First-principles data

amorphous In-Ga mixed oxide with a molar In-to-Ga ratio of 1:5, O atom (bonded to 3 Ga at 1.82 to 1.92 Å) (the higher in coupling of 2 such), non-defective cell, melt-quench realization 8
functional: r²SCAN
remark: such values missed their lab check; a learned potential made the glass
quadrupole coupling C_Q of ¹⁷O: 5.33 MHz
field-gradient asymmetry η: 0.39

clean Ru(0001), band of the symmetric C-H stretch of CH3 bonded to Ga (2 modes per cell) at the reacting site after the step GaMe3 → GaMe2* + Me*, cell area 1.0 nm²
functional: rev-vdW-DF2
remark: the product may have lower forms
mean length of the stretching bonds: 1.102 Å

amorphous Ga-Zn mixed oxide with a molar Ga-to-Zn ratio of 1:2, Zn atom (bonded to 4 O; 3.56 Å from the defect) at an O vacancy holding two H (charge +2; as one H on metal and a hydroxyl; the missing O was bonded to 1 Ga and 3 Zn; nearest metals Zn at 1.7 Å, Zn at 2.0 Å, Zn at 2.9 Å, Ga at 3.0 Å and Zn at 3.1 Å)
functional: r²SCAN
remark: not checked against measurements; a learned potential made the glass; includes a lasting rearrangement of the glass; without the cell's charged background, about 0.2 eV higher per unit of positive charge; with the core hole its sign may differ
initial-state Zn 1s binding-energy shift (relative to its element's mean in the defect-free film): -0.18 eV
initial-state Zn 1s binding-energy shift (relative to the same atom without the defect): -0.06 eV

Co substituting for Al at the Σ5 (310)[001] symmetric tilt grain boundary in θ-CuAl2, 1.1 solute atoms per nm²
functional: GGA-PBEsol
remark: not checked against measurements; may include another fault beside the boundary
segregation energy from the same sort of site in bulk CuAl2 (negative if bound) (most stable site): -1.08 eV

amorphous InGaZnO4 (cooled at 3 K/ps), O atom (bonded to 2 In and 2 Ga; 3.71 Å from the defect) at an O vacancy holding one H (charge -1; as H on metal; the missing O was bonded to 3 Ga; nearest metals Ga at 1.7 Å, Ga at 2.0 Å, Ga at 2.2 Å, Ga at 3.0 Å and Zn at 3.3 Å)
functional: r²SCAN
remark: not checked against measurements; a learned potential made the glass; metals trap two of the electrons, and in HSE06 such forms are almost never as stable as charge +1; without the cell's charged background, about 0.2 eV higher per unit of positive charge; with the core hole its sign may differ
initial-state O 1s binding-energy shift (relative to its element's mean in the defect-free film): 0.70 eV
initial-state O 1s binding-energy shift (relative to the same atom without the defect): -0.02 eV

bare Ge(100)-p(2×2), buckled-dimer reconstruction, reaction NH3 → NH2* + H* (dissociative adsorption), 1.28 nm² surface cell
functional: r2SCAN+rVV10
length of the new H-Ge bond in the product: 1.53 Å
length of the new N-Ge bond in the product: 1.86 Å

NbB2 [P6/mmm], Os migration by the vacancy mechanism, on Nb's site, paired with a vacancy of Nb
functional: r²SCAN
remark: not checked against measurements; the ideal crystal is unstable in this method; activation energies built on it missed their lab check
migration barrier (within the (001) plane): 4.54 eV
upper bound on the migration barrier (in all three dimensions): 7.36 eV
top of the highest hop in which the guest moves (above the lowest guest-vacancy pair): 2.79 eV

N out-diffusion at the Si/Ti-terminated Ti5Si3(0001) surface, adsorbed nitrogen at 4.2 atoms per nm² (2 per cell), only the most loosely bound atom below the surface, moving from its most favorable site between 2.15 and 4.3 Å deep to the most favorable one at most 2.15 Å deep
functional: rev-vdW-DF2 + harmonic transition-state theory
remark: not checked against measurements
log10 of the rate constant in s⁻¹ (200 °C): -23.2
log10 of the rate constant in s⁻¹ (300 °C): -16.9
log10 of the rate constant in s⁻¹ (400 °C): -12.5

ring Si(OH)2O(SiH2O)2 (cluster model of strained SiO2), Si-O bond of Si(OH)2-O, hydrolysis in water assisted by NH3, associative pathway, 3 additional explicit waters, etchant concentration 1 mol/L
functional: B3LYP-D4/C-PCM
remark: this method missed its lab check
Gibbs energy rise at 25 °C (between the two points that set ωB97M-V's barrier): 45.5 kJ/mol

antipolar orthorhombic (Pbca) Hf0.5Zr0.5O2 with Mg on 3.12% of the cation sites and W on 3.12% of the cation sites, stress-free, one quasi-random Hf15Zr15MgWO64 cell
functional: r2SCAN+rVV10
mean Bader charge of Mg: 1.78 e
mean Bader charge of Hf: 2.73 e
mean Bader charge of Zr: 2.69 e
mean Bader charge of W: 3.14 e
mean Bader charge of O: -1.35 e

3C-SiC [F-43m], Ca on C's site, charge +2, Ca relaxed off the site, no free-carrier scattering, 1e20 defects/cm³
functional: PBEsol (partly with r2SCAN force constants) + T-matrix and Boltzmann transport
remark: the same calculation in r2SCAN missed its lab check on dopants that give free carriers; the defect's scattering is probably a little low; may not be converged in the phonon mesh; from a small supercell, whose images affect the defect strongly
reduction of the lattice thermal conductivity at 300 K: 65 %
added thermal resistivity at 300 K: 3.9 m K/kW

amorphous SnO2, one Ar atom
functional: PBE0-D3(BJ) on r2SCAN+rVV10 geometries
remark: not checked against measurements; a learned potential made the glass
solution energy at the lowest site (from the free gas, negative if bound, median over 5 cells): 1.70 eV